First-principles data

According to r2SCAN, GaO₆RhSr (space group P312) has a computed Eg of 0.00 eV.
At the PBE0 level, CuAg3Cd2Ge2S2Te6 (space group P1) (at 8 GPa) shows a computed Eg of 1.86 eV.
According to HSE06+D3(BJ), ZrTi4Se10 (space group P-3m1) (on the lattice of ZrTi4S10) has a computed Eg of 0.00 eV.
At the WC level, MgIrRhAl (space group F-43m) (+2% biaxial strain in the (001) plane) shows a computed Eg of 0.00 eV.
According to evGW0@r²SCAN, ordered Mg₀.₂₅Hg₀.₇₅S (space group R3m) ((0001) biaxial strain, ε∥ = +2.4%, ε⊥ = 0) has a computed Eg of 0.70 eV.
According to HSE06, O₁₇Ti₉ (space group P-1) ((010) biaxial strain, ε∥ = +2%, ε⊥ = 0) has a computed Eg of 0.00 eV.
According to HSE06, MnFeCd (space group Pnma) has a computed Eg of 0.00 eV.
According to sX-LDA, S₃Se₂TeZr₃ (space group P3m1) (biaxial ε∥ = +1.6%, (0001) plane) has a computed Eg of 0.00 eV.
At the r²SCANh level, ordered In₀.₅Al₀.₅P₀.₅Sb₀.₅ (space group Pmc2₁) shows a computed Eg of 1.26 eV.
At the BEEF-vdW level, Ge₂IrLa (space group Cmcm) shows a computed Eg of 0.00 eV.
At the PBEsol+SOC level, Fe3CoMnNi (space group P4mm) (-1.6% biaxial strain in the (001) plane) shows a computed Eg of 0.00 eV.
According to revTPSS, La2Ru4GeSb3 (space group P-4m2) (on the lattice of La2Ni4GeSb3) has a computed Eg of 0.00 eV.
According to optB88-vdW, Al₃As₂In₄P₅ (space group R3m) (under an applied pressure of 4 GPa) (remark: doubtful: the result may owe much to the strain of another method's geometry) has a computed Eg of 1.14 eV.
According to r2SCAN, Au₃Ga₂ (space group P-3m1) has a computed Eg of 0.00 eV.
According to PBEsol, Al₃CuP₂Te₂ (space group P-4m2) has a computed Eg of 0.52 eV.
At the HSE06 level, AsMg₂N₃ (space group Cmce) (in the unit cell of Mg₂PN₃) shows a computed Eg of 4.13 eV.